First-principles data

crystal, system, theory, remark, result
"In–As bond scission in InCl2(H2O)-AsH2, a molecular model of InAs, via acidic hydrolysis with H3O⁺ in water", "explicit solvation by 3 extra waters, 1 molar etchant, hydrolytic mechanism", ωB97M-V/SMD//B3LYP-D4, "this method missed its lab check; the change with temperature is unreliable; the metal has fewer neighbors than in many solids, so may react far more easily than its film; the metal may hold too few waters; ωB97M-V's barriers on metals are below measured ones", "log10 of the Eyring rate per bond in s⁻¹ (80 °C, 1 mol/L of etchant) 0.6; log10 of the Eyring rate per bond in s⁻¹ (160 °C, 1 mol/L of etchant) 1.1"
aqueous cleavage of the Si-O bond of Si(OH)3-OH by acetic acid, "microsolvated by 3 extra waters, 1 mol/L etchant, associative route", ωB97M-V/C-PCM//B3LYP-D4, "this method missed its lab check; the change with temperature is unreliable; rough, as its top isn't a saddle", "log10 of the Eyring rate per bond in s⁻¹ (80 °C, 1 mol/L of etchant) 0.0"
aqueous cleavage of the Si-N bond of Si(OSi(OH)3)(OH)2-NHSiH3 (a cluster model of nitride with silica on it) by two HF, "extra explicit H2O: 3, etchant: 1 mol/L, preassociated, mechanism: associative", ωB97M-V/C-PCM//B3LYP-D4, this method missed its lab check; the change with temperature is unreliable; ωB97M-V's Si-N barriers are far below those from measured etch rates, "log10 of the Eyring rate per bond in s⁻¹ (80 °C, 1 mol/L of preassociated etchant) 6.6"
"breaking of the silicon–oxygen bond of Si(OSiH3)2(OH)-OH, a cluster mimicking SiO2, by the F⁻ anion with the NH4⁺ cation in water", "extra explicit H2O: 3, etchant: 1 mol/L, preassociated, mechanism: associative", LC-ωPBE-D3(BJ)/SMD//B3LYP-D4, this method missed its lab check; the change with temperature is unreliable, "log10 of the Eyring rate per bond in s⁻¹ (80 °C, 1 mol/L of preassociated etchant) 1.2"
aqueous hydrolysis by water of the Ti-O bond in the titanium silicate cluster model Ti(OSiH3)2(OH)-OSiH3, "+3 explicit H2O, pure H2O, hydrolysis", r2SCAN-D4/SMD//B3LYP-D4, "this method missed its lab check; the change with temperature is unreliable; the metal has fewer neighbors than in many solids, so may react far more easily than its film; the metal may hold too few waters; ωB97M-V's barriers on metals are below measured ones; forms with a further bridge, which can be much lower, were left out", "log10 of the Eyring rate per bond in s⁻¹ (80 °C, in pure water) 4.5; log10 of the Eyring rate per bond in s⁻¹ (160 °C, in pure water) 4.2"
attack of H3PO4 on SiF3-OSn(OH)3 (a cluster representing tin silicate) that breaks the Si–O bond in water, "microsolvated by 3 extra waters, 1 mol/L etchant, associative route", LC-ωPBE-D3(BJ)/SMD//B3LYP-D4, "this method missed its lab check; the change with temperature is unreliable; the metal has fewer neighbors than in many solids, so may react far more easily than its film; the metal may hold too few waters; forms with a further bridge, which can be much lower, were left out", "log10 of the Eyring rate per bond in s⁻¹ (80 °C, 1 mol/L of etchant) 7.6; log10 of the Eyring rate per bond in s⁻¹ (160 °C, 1 mol/L of etchant) 8.6"
aqueous Si-Ge scission with F⁻ as the etching species (Si(OH)F2-GeH3 cluster for SiGe), "microsolvated by 3 extra waters, 1 mol/L etchant, associative route", DLPNO-CCSD(T)/CBS//B3LYP-D4 plus ωB97M-V/SMD solvation, this method missed its lab check; the change with temperature is unreliable; ωB97M-V's barriers for Ge and SiGe are far above those from measured etch rates, "log10 of the Eyring rate per bond in s⁻¹ (80 °C, 1 mol/L of etchant) 5.3"
"Si–Ge bond scission in Si(GeH3)3-GeH3, a molecular model of SiGe, via acidic hydrolysis with H3O⁺ in water", "with 3 extra water molecules treated explicitly, 1 mol L⁻¹ etchant, direct pathway involving no adduct", LC-ωPBE-D3(BJ)/SMD//B3LYP-D4, "this method missed its lab check; the change with temperature is unreliable; probably too high, as the hydronium must stay beside the bond; ωB97M-V's barriers for Ge and SiGe are far above those from measured etch rates", "log10 of the Eyring rate per bond in s⁻¹ (80 °C, 1 mol/L of etchant) -19.0; log10 of the Eyring rate per bond in s⁻¹ (160 °C, 1 mol/L of etchant) -15.0"
aqueous cleavage of the Si-B bond of SiF3-BH3⁻ (a cluster model of boron-doped silicon) by water, "neat H₂O, associative path, 3 added explicit H₂O", r2SCAN-D4/SMD//B3LYP-D4, this method missed its lab check; the change with temperature is unreliable, "log10 of the Eyring rate per bond in s⁻¹ (80 °C, in pure water) -6.7; log10 of the Eyring rate per bond in s⁻¹ (160 °C, in pure water) -4.7"
the aqueous cleavage of the Ge-Si bond of Ge(SiH3)(OH)2-SiH3 (a cluster model of SiGe) by water, "1 further explicit water, in pure water, direct path with no adduct", PBE0-D3(BJ)/SMD//B3LYP-D4, this method missed its lab check; the change with temperature is unreliable; ωB97M-V's barriers for Ge and SiGe are far above those from measured etch rates, "log10 of the Eyring rate per bond in s⁻¹ (80 °C, in pure water) -12.1; log10 of the Eyring rate per bond in s⁻¹ (160 °C, in pure water) -8.7"
Y–O bond cleavage in YF2(H2O)-OY(OH)2(H2O) (a cluster model of Y2O3) by HF in aqueous solution, "explicit solvation by 3 further H2O, 1 mol dm⁻³ etchant, mechanism in which the metal first coordinates the new ligand", LC-ωPBE-D3(BJ)/SMD//B3LYP-D4, "this method missed its lab check; the change with temperature is unreliable; the metal has fewer neighbors than in many solids, so may react far more easily than its film; the metal may hold too few waters; ωB97M-V's barriers on metals are below measured ones; forms with a further bridge, which can be much lower, were left out", "log10 of the Eyring rate per bond in s⁻¹ (80 °C, 1 mol/L of etchant) 8.7"
"Ge–Si bond scission in GeH(OH)2-SiH3, a molecular model of SiGe, via acidic hydrolysis with H3O⁺ in water", dissociative route in 1 M etchant with 3 extra explicit solvent waters, r2SCAN-D4/SMD//B3LYP-D4, "this method missed its lab check; the change with temperature is unreliable; probably too high, as the hydronium must stay beside the bond; ωB97M-V's barriers for Ge and SiGe are far above those from measured etch rates", "log10 of the Eyring rate per bond in s⁻¹ (80 °C, 1 mol/L of etchant) -16.4; log10 of the Eyring rate per bond in s⁻¹ (160 °C, 1 mol/L of etchant) -12.7"
hydrolysis of the B-O bond in B(OH)2-OSi(OH)3 (a borosilicate glass cluster model) by water in aqueous solution, "neat H₂O, associative path, 6 added explicit H₂O", PBE0-D3(BJ)/SMD//B3LYP-D4, this method missed its lab check; the change with temperature is unreliable, "log10 of the Eyring rate per bond in s⁻¹ (80 °C, in pure water) 5.8; log10 of the Eyring rate per bond in s⁻¹ (160 °C, in pure water) 5.2"
wet-chemical oxidation of the Ge-Ge bond in the germanium model cluster GeH(GeH3)2-GeH3 by aqueous H2O2 containing F⁻, "3 additional explicit water molecules, 1 M preassociated etchant, single-step oxidation", PBE0-D3(BJ)/SMD//B3LYP-D4, this method missed its lab check; the change with temperature is unreliable; ωB97M-V's barriers for Ge and SiGe are far above those from measured etch rates, "log10 of the Eyring rate per bond in s⁻¹ (80 °C, 1 mol/L of preassociated etchant) -11.2"
H2O2-induced oxidation in water of the Ga–P linkage in a Ga(OH)2(H2O)–PH2 cluster representing GaP, "reactants plus 2 explicit H2O, etchant conc. 1 M, multistep oxidative route", r2SCAN-D4/SMD//B3LYP-D4, "this method missed its lab check; the change with temperature is unreliable; the metal has fewer neighbors than in many solids, so may react far more easily than its film; the metal may hold too few waters; ωB97M-V's barriers on metals are below measured ones", "log10 of the Eyring rate per bond in s⁻¹ (80 °C, 1 mol/L of etchant) 4.5"
breaking of the Si–N bond in the SiCN model compound Si(CH3)(NH2)2-NHSiH3 by the HO2⁻ ion (its O–O bond remaining unbroken) under aqueous conditions, "microsolvated by 3 extra waters, 1 mol/L etchant, associative route", LC-ωPBE-D3(BJ)/SMD//B3LYP-D4, this method missed its lab check; the change with temperature is unreliable; ωB97M-V's Si-N barriers are far below those from measured etch rates, "log10 of the Eyring rate per bond in s⁻¹ (80 °C, 1 mol/L of etchant) 1.5"
rupture of the Si–N linkage of Si(NHSiH3)2(NH2)–NH2 (a molecular model of silicon nitride) by H3PO4 and H3O⁺ acting together in water, "extra explicit H2O: 3, etchant: 1 mol/L, preassociated, mechanism: associative", LC-ωPBE-D3(BJ)/SMD//B3LYP-D4, this method missed its lab check; the change with temperature is unreliable; ωB97M-V's Si-N barriers are far below those from measured etch rates, "log10 of the Eyring rate per bond in s⁻¹ (80 °C, 1 mol/L of preassociated etchant) 8.4; log10 of the Eyring rate per bond in s⁻¹ (160 °C, 1 mol/L of preassociated etchant) 9.5"
"germanium Ge-Ge bond oxidation (aqueous, oxidizer H2O2, cluster model Ge(GeH3)(OH)F-GeH3)", "reactants plus 3 explicit H2O, etchant conc. 1 M, multistep oxidative route", r2SCAN-D4/SMD//B3LYP-D4, this method missed its lab check; the change with temperature is unreliable; ωB97M-V's barriers for Ge and SiGe are far above those from measured etch rates, "log10 of the Eyring rate per bond in s⁻¹ (80 °C, 1 mol/L of etchant) 0.9"
"aqueous Si–Ge hydrolysis (cluster: Si(OH)3-GeH3, model for: SiGe, reagent: H2O, assisting species: NH3)", "microsolvated by 3 extra waters, 1 mol/L etchant, associative route", PBE0-D3(BJ)/SMD//B3LYP-D4, this method missed its lab check; the change with temperature is unreliable; ωB97M-V's barriers for Ge and SiGe are far above those from measured etch rates, "log10 of the Eyring rate per bond in s⁻¹ (80 °C, 1 mol/L of etchant) 2.0"
aqueous hydrolysis by water of the Ge-O bond in the germanium silicate cluster model GeF3-OSi(OH)3, "neat H₂O, associative path, 3 added explicit H₂O", r2SCAN-D4/SMD//B3LYP-D4, this method missed its lab check; the change with temperature is unreliable, "log10 of the Eyring rate per bond in s⁻¹ (80 °C, in pure water) 6.1; log10 of the Eyring rate per bond in s⁻¹ (160 °C, in pure water) 7.2"
"aqueous cleavage of the Zn-O bond of Zn(OH)(H2O)2-OIn(OH)2(H2O) (a cluster model of an oxide of In, Ga, Zn or Sn, such as IGZO or ITO) by water", "+3 explicit H2O, pure H2O, hydrolysis", r2SCAN-D4/SMD//B3LYP-D4, "this method missed its lab check; the change with temperature is unreliable; the metal has fewer neighbors than in many solids, so may react far more easily than its film; the metal may hold too few waters; ωB97M-V's barriers on metals are below measured ones; forms with a further bridge, which can be much lower, were left out", "log10 of the Eyring rate per bond in s⁻¹ (80 °C, in pure water) 7.0; log10 of the Eyring rate per bond in s⁻¹ (160 °C, in pure water) 8.0"
Ge–Ge bond-breaking reaction between water and Ge(GeH3)2(OH)-GeH3 (a cluster representing germanium) under aqueous conditions with NH3 as the assisting species, "microsolvated by 3 extra waters, 1 mol/L etchant, associative route", ωB97M-V/C-PCM//B3LYP-D4, this method missed its lab check; the change with temperature is unreliable; ωB97M-V's barriers for Ge and SiGe are far above those from measured etch rates, "log10 of the Eyring rate per bond in s⁻¹ (80 °C, 1 mol/L of etchant) -6.5"
"aqueous Si–N hydrolysis (cluster: SiF3-NHSi(CH3)3, model for: SiCN, reagent: H2O, assisting species: H3PO4)", "microsolvated by 3 extra waters, 1 mol/L etchant, associative route", r2SCAN-D4/SMD//B3LYP-D4, this method missed its lab check; the change with temperature is unreliable; ωB97M-V's Si-N barriers are far below those from measured etch rates, "log10 of the Eyring rate per bond in s⁻¹ (80 °C, 1 mol/L of etchant) 5.0; log10 of the Eyring rate per bond in s⁻¹ (160 °C, 1 mol/L of etchant) 5.8"
Y–O bond cleavage in YCl2(H2O)-OY(OH)2(H2O) (a cluster model of Y2O3) by HF in aqueous solution, "explicit solvation by 3 further H2O, 1 mol dm⁻³ etchant, mechanism in which the metal first coordinates the new ligand", ωB97M-V/C-PCM//B3LYP-D4, "this method missed its lab check; the change with temperature is unreliable; another path, with a much lower barrier, may be taken instead; the metal has fewer neighbors than in many solids, so may react far more easily than its film; the metal may hold too few waters; ωB97M-V's barriers on metals are below measured ones; forms with a further bridge, which can be much lower, were left out", "log10 of the Eyring rate per bond in s⁻¹ (80 °C, 1 mol/L of etchant) 3.7"